Calculated properties

| compound | space group | system | functional | remark | result |
|---|---|---|---|---|---|
| fluorinated monoclinic ZrO2(-111), with 18.0 F per nm² | - | reaction Zr* + 4 F* + 3 CH4(g) → Zr vacancy + ZrF(CH3)3(g) + 3 HF(g) at a top Zr atom (originally bonded to 6 F; already out on the surface, 6.4 Å from its lattice site), in a rebuilt form of the surface, 1.33 nm² cell | HSE06-D3(BJ)//r2SCAN+rVV10 | r2SCAN+rVV10 missed its lab check on which materials etch; the last uptake includes an O atom's return to its site; the surface has many rebuilt forms, and lower ones may exist; the surface is metastable, as it has a lower form | energy of the overall reaction per atom removed 9.52 eV |
| monoclinic (P21/c) HfO2 with Mg on 6.25% of the cation sites and compensating vacancies on 3.12% of the O sites | - | clamped to the polar phase's (111) plane at -2% biaxial strain, in its own lowest orientation, one quasi-random Hf30Mg2O62 cell | r2SCAN+rVV10 | the monoclinic phase is strongly distorted | average volume per cation 33.83 Å³; mean biaxial stress (tension positive) -1.9 GPa |
| zinc blende Ge₀.₅Si₀.₅ | - | W substitutional on Ge, ordered host, 1×10²⁰ defects per cm³ in charge state -2, excluding free-carrier scattering | PBEsol (partly with r2SCAN force constants) + T-matrix and Boltzmann transport | the same calculation in r2SCAN missed its lab check on dopants that give free carriers; from a small supercell, whose images affect the defect strongly; the real, disordered material conducts heat much less well | lattice thermal conductivity (T = 300 K, boundary mean free path Λ_b = 20 nm) 6.66 W/mK; lattice thermal conductivity (T = 300 K, boundary mean free path Λ_b = 100 nm) 12.7 W/mK; lattice thermal conductivity (T = 300 K, boundary mean free path Λ_b = 1000 nm) 21.2 W/mK |
| Ti | P6₃/mmc | substrate-free layer, 2.32 nm thick, parallel to the (0001) plane, 10-atomic-layer-thick film | RPBE on rescaled r2SCAN geometries | functionals differ widely on its moments | largest atomic moment, m_max 0.71 Bohr magnetons; minimum local magnetic moment (negative if antiparallel to the largest) -0.14 Bohr magnetons; sum of local magnetic moments per 10-atom cell 1.20 Bohr magnetons |
| bare Cu(100) surface | - | surface Cu atom (bonded to 8 Cu, and to C of the adsorbate; 0.1 Å above the adsorbate-free surface's top heavy atom; one of 3 alike) beside the adsorbed product of the step CoCp(CO)2 → Co(C5H5)(CO)* + CO*, adsorption density 0.99 nm⁻² | PBEsol ΔSCF on r2SCAN+rVV10 geometries | its lab check passed, but had no case like this; the product may have lower forms | E_B(Cu 2p3/2) (E_F = 0, calibrated to one experimental line) 932.87 eV; Cu 2p3/2 core-level shift with respect to the substrate line 0.06 eV |
| TiN(111), Ti-terminated, no adsorbates | - | etch step CF4(g) → CF3 (on 3 Ti) + F (on 3 Ti) (CF4 breaking its C-F bond), surface unit cell of 0.93 nm² | RPBE//r2SCAN+rVV10 | not checked against measurements; its electronic state is in doubt; r2SCAN+rVV10's magnetism here may be an artefact | initial-state adsorption energy E_ads (negative values indicate binding) 0.09 eV; product energy with respect to the separated reactants -2.67 eV |
| BN | F-43m | Au at an interstitial site | HSE06 | a lower state may be missing; not converged with the cell's size; spin-orbit coupling matters here, and is left out; less sure for a partly filled d or f shell; the host's gap may be too narrow; the guest may have taken a host atom's site; this method missed its lab check | (+2/+1) double donor level above the valence band 0.85 eV; (+2/+1) double donor level below the conduction band 4.94 eV; (+1/-1) transition level above the valence band 2.92 eV; (+1/-1) transition level below the conduction band 2.87 eV |
| reaction HI* → H* + I* on Ni/Si-terminated NiSi(111) precovered with 6.0 I per nm² | - | 1.16 nm² surface supercell | optB88-vdW//rev-vdW-DF2 | the same calculation in rev-vdW-DF2 missed its lab check on clean surfaces' barriers | transition-state energy relative to the gas-phase reactant 0.47 eV |
| vapor-phase conversion of RhCl₃ into Rh(C₂H₅)Cl₃I via CH₃CH₂I oxidative addition | - | - | ωB97M-V//ωB97X-D3(BJ) | this method missed its lab check on activation energies; a ground state's spin is unsure; backside and radical paths weren't searched | H(TS) − H(separated reactants) at 298 K on the triplet (S = 1) surface 39.3 kJ mol⁻¹ |
| Pb₂ZrTiO₆ | R3m | Er substitutional on Pb, substitutional site 3a, coordination number 9 with O ligands, mean bond length at the site 2.77 Å | HSE06 | the host's gap is unsure; this method missed its lab check; 4f levels left out | (+1/0) donor level above the valence band 3.15 eV; (+1/0) donor level below the conduction band 0.77 eV |
| second TS in the aqueous Al-N bond-breaking reaction between HBr and the Al(OH)₂(H₂O)-NHAl(OH)₂(H₂O) cluster model of AlN | - | 3 further explicit waters, etchant at 1 mol/L, its parts already together, a path on which the metal first binds the new group; at this point: Al-N breaks | B3LYP-D4/C-PCM | - | Al–N_LG distance (LG: leaving group) 3.220 Å; imaginary frequency (absolute value) 97 cm-1 |
| gaseous YBr2 | - | name: yttrium dibromide | G0W0@ωB97X-D3(BJ)//ωB97X-D3(BJ) | not checked against measurements | vertical ionization energy from occupied level 7 (counted from the HOMO, degenerate levels as one) 33.7 eV; vertical ionization energy from occupied level 8 (counted from the HOMO, degenerate levels as one) 34.1 eV |
| bilayer of HfSSe (S-Hf-Se from the bottom) on HfSSe (Se-Hf-S from the bottom) in AcB CaB stacking | - | anion positions in capital letters, lowest atomic plane first | rev-vdW-DF2 | not checked against measurements | electrostatic potential of the top vacuum region relative to the bottom one -24.1 mV; rigid-layer shear mode frequency 12.2 cm-1; wavenumber of the rigid-layer breathing mode 29.0 cm-1; V_top − V_bottom (mean electrostatic potential at each layer's atoms) -17.9 mV |
| product complex of the gas-phase ligand exchange Sc(MeCp)3 + Al(CH3)3 → Sc(MeCp)2(CH3) + Al(MeCp)(CH3)2 | - | singlet state | ωB97X-D3(BJ) | - | entropy with respect to the infinitely separated reactants (298 K, 1 bar) -215.5 J/(mol K); scandium–aluminum interatomic distance for the additional bond joining the reactants 2.85 Å; Sc-Al Mayer bond order (extra bond between the reactants) 0.18; scandium–carbon interatomic distance for the additional bond joining the reactants 2.43 Å; Sc-C Mayer bond order (extra bond between the reactants) 0.53; scandium–hydrogen interatomic distance for the additional bond joining the reactants 2.25 Å |
| pseudomorphic Si on Si0.75Ge0.25(001) | - | Si atom (bonded to 4 Si at 2.36 to 2.37 Å; 2.9 Å from the defect's centre; 2.0 Å into the Si from the interface) at interstitial H (charge -1; 1.9 Å into the Si from the interface) in a stack | r2SCAN ΔSCF on HSE06 geometries | atoms' shifts narrowly missed their lab check; one small model of the interface; the frozen core made Si's shifts 12% too large in test molecules; includes this model's interface dipole | Si 2p XPS chemical shift relative to the average binding energy inside defect-free Si₀.₇₅Ge₀.₂₅ -0.28 eV |
| short-circuited Ru(0001)/Pca2_1-ZrO₂(111)/Ru(0001) heterostructure | - | 6 cation planes thick, hcp Ru strained to fit the film, abrupt single-domain model, polarization counted from cubic fluorite, with 1/2 O removed and 1/2 N added for each outermost cation at its top interface, polarized toward the top interface, at the interface that the polarization points toward | r2SCAN+rVV10 | not checked against measurements | areal density of N(film)–Ru(electrode) contacts 13.1 per nm²; smallest interatomic separation between film-side N and electrode-side Ru 2.03 Å; average N(film)–Ru(electrode) contact distance 2.07 Å; areal density of O(film)–Ru(electrode) contacts 2.2 per nm²; smallest interatomic separation between film-side O and electrode-side Ru 2.14 Å; average O(film)–Ru(electrode) contact distance 2.14 Å |
| interstitial H in the subsurface of Al-terminated Al₃Ti(110) | - | least tightly bound of 7 adsorbed H per cell (10.0 per nm²), incorporated at its most favorable site up to 2.15 Å into the slab, with the others kept on the surface | rev-vdW-DF2 | - | h_H above the clean-surface top atomic plane -1.07 Å; shortest d(H–Ti) 1.80 Å; shortest d(H–Al) 1.90 Å; H–H separation to the closest hydrogen atom 2.20 Å; nearest-neighbor H–H distance between this atom and the rest of the layer 2.20 Å; net Bader charge of H -0.98 e |
| a single Na adatom on bare monoclinic ZrO2(-111) | - | - | transition-state theory on PBEsol with r2SCAN+rVV10's prefactor | the same calculation in r2SCAN+rVV10 missed its lab check on barriers | rate constant k_hop(25 °C) per path, easiest direction 110000 s⁻¹; rate constant k_hop(100 °C) per path, easiest direction 3.8e+06 s⁻¹; rate constant k_hop(250 °C) per path, easiest direction 2.1e+08 s⁻¹; rate constant k_hop(400 °C) per path, easiest direction 1.9e+09 s⁻¹ |
| Co(CO)₃(NO)* → Co(CO)₃* + NO* on Si-terminated CoSi₂(111) with 2.7 N(CH₃)₂ nm⁻² preadsorbed | - | 1.12 nm² surface supercell | optB88-vdW//rev-vdW-DF2 | the same calculation in rev-vdW-DF2 missed its lab check on clean surfaces' barriers; any barrier to entering the layer is left out; DFT didn't follow the whole path | transition-state energy relative to the gas-phase reactant -0.60 eV |
| bare monoclinic HfO2(001) | - | surface Hf atom (bonded to 4 O, and to O of the adsorbate; 0.9 Å below the adsorbate-free surface's top heavy atom) beside intact adsorbed iPrOH, coverage 0.95 per nm² | HSE06 ΔSCF on r2SCAN+rVV10 geometries | its lab check passed, but had no case like this; the surface is metastable, as it has a lower form; its calibration, in a metal, may not carry over; at best metastable, as a reacted form is lower; a bond of the surface opens; less sure for a transition metal in a compound | E_B(Hf 4f7/2) (adsorbate-free surface E_vac = 0, calibrated to one experimental line) 22.39 eV |
| an O vacancy near the interface of amorphous Y2O3 on amorphous SiO2 | - | 3.7 Å into the amorphous Y2O3 from interface 1, at a site bonded to 3 Y | HSE06 | one site in one model | net spin magnetic moment in charge state +2 0.00 Bohr magnetons; minimum Y–Y distance across the vacancy (q = +2) 3.67 Å |
| AlF₃ | - | primary knock-on fluorine atom, α-AlF₃ structure, struck atom bonded to 2 Al, 176-atom cell, T = 0 K, recoil along [0.86 0.14 -1 0.32] (four-index hexagonal axes), 29° off the nearest bond vector, passing 0.9 Å from the Al atom 1.6 Å ahead, one 29.7 eV recoil run | r2SCAN molecular dynamics | - | potential energy relative to the perfect crystal at 3.24 fs 3.93 eV; potential energy relative to the perfect crystal at 4.55 fs 8.18 eV; potential energy relative to the perfect crystal at 5.93 fs 11.18 eV; potential energy relative to the perfect crystal at 9.13 fs 9.78 eV; potential energy relative to the perfect crystal at 14.03 fs 11.66 eV; potential energy relative to the perfect crystal at 20.87 fs 13.31 eV |
| zircon-type HfSiO₄ | - | H-N pair (Hᵢ–N_O), ground-state configuration in each charge state | r2SCAN | not checked against measurements | (+2/0) transition level above the valence band 0.28 eV; ∂(ε(+2/0) − E_VBM)/∂P -4 meV/GPa; d[E_C − ε(+2/0)]/dP 29 meV/GPa |
| GaN in the flat-layer P6_3/mmc-type hexagonal structure (planarity imposed), with Mg on 16.7% and Ti on 16.7% of cation sites | - | on a wurtzite-phase (0001) template at -2% epitaxial strain, single quasirandom Ga₃₂Mg₈Ti₈N₄₈ supercell | r2SCAN+rVV10 | - | effective coordination number of nitrogen 3.2; average bond distance of N to its bonded neighbors 1.853 Å |
| the gas-phase protolysis Ta(CH3O)3F2 + CH3OH → Ta(CH3O)4F + HF | - | - | ωB97X-D3(BJ) | - | length of the newly formed Ta–O bond in the first product 1.89 Å; Mayer bond order of the new Ta-O bond in the first product 1.11; charge on Ta in the first product from Hirshfeld population analysis 0.88 e; H-F distance (new bond, second product) 0.93 Å; H–F Mayer bond order in the second product (new bond) 0.97 |
| an O vacancy holding one H in amorphous In-Si-Zn oxide (In:Si:Zn = 3:1:2) | - | mean over sites, Fermi level at the conduction band minimum, against ½O2 and ½H2 | r2SCAN | a learned potential made the glass; not checked against measurements | E_f (q = +1) 2.95 eV |
| homogeneous gas reaction Ta(CH₃O)₅ + H → Ta(CH₃O)₄(HCHO) + H₂ (abstraction by H) | - | - | transition-state theory with Eckart tunneling on PW6B95-D3(BJ)//ωB97X-D3(BJ) | not checked against measurements | log₁₀ of the second-order rate constant (cm³ molecule⁻¹ s⁻¹) in the infinite-pressure limit at 100 °C -12.8; log₁₀ of the second-order rate constant (cm³ molecule⁻¹ s⁻¹) in the infinite-pressure limit at 200 °C -12.4; log₁₀ of the second-order rate constant (cm³ molecule⁻¹ s⁻¹) in the infinite-pressure limit at 300 °C -12.1; log₁₀ of the second-order rate constant (cm³ molecule⁻¹ s⁻¹) in the infinite-pressure limit at 400 °C -11.9 |
| In-Ga-Zn oxide (amorphous, 2:3:1 metal atomic ratio) | - | O atom (bonded to 2 In and 1 Ga; 3.10 Å from the defect) at an O vacancy holding two H (charge 0; as two H on metals; the missing O was bonded to 2 In and 1 Ga; nearest metals Ga at 1.8 Å, In at 2.1 Å, In at 2.5 Å, Ga at 3.0 Å and Zn at 3.0 Å) | LAK on r2SCAN geometries | such values missed their lab check; a learned potential made the glass | ¹⁷O NMR quadrupolar coupling parameter C_Q 5.34 MHz |
| dimerized Si(100) (2×1) with a monolayer of F, one on each dimer atom | - | surface Si atom (bonded to F and 3 Si, and to O of the adsorbate; 1.4 Å below the adsorbate-free surface's top heavy atom) beside intact adsorbed AlMe2(OiPr), adsorption density 0.85 nm⁻² | r2SCAN on r2SCAN+rVV10 geometries | at best metastable, as a reacted form is lower | Si Bader charge (ground state) 1.55 e; Bader charge of Si with the core hole (hole charge included) 0.48 e |
| vacuum-separated ZrO₂ (001) slab containing 6 cation layers and constructed from the monoclinic structure (space group P21/c) | - | 2×1 surface cell, unpassivated surfaces, 1 Nb_Zr and 1 N_O co-doping per 54 Å² supercell, dopants in the first (outermost) cation layer | one-shot HSE06 on r2SCAN+rVV10 orbitals and geometries | not checked against measurements; the k-mesh can miss a band edge | ionisation potential of the dopant-side surface 8.14 eV; VBM depth below the far-side vacuum level 8.43 eV; χ (dopant-side surface) 3.22 eV; E_vac − E_CBM at the far surface 3.50 eV; calculated bandgap (counting any surface states) 4.92 eV |
| ZnInGaO₄ | R3m | K substitutional on In | DD-RSH-CAM | - | full width at half maximum of the emission band at 300 K for electron capture at charge 0 0.66 eV |
| gaseous CF3CH=CF2 | - | name: 1,1,3,3,3-pentafluoropropene | binary-encounter-Bethe (BEB) theory on G0W0 levels//ωB97X-D3(BJ) | not checked against measurements | k_iz (Maxwellian, T_e = 2 eV) 5.1e-17 m³/s; k_iz (Maxwellian, T_e = 3 eV) 6.1e-16 m³/s; k_iz (Maxwellian, T_e = 5 eV) 5.9e-15 m³/s; k_iz (Maxwellian, T_e = 10 eV) 4.5e-14 m³/s |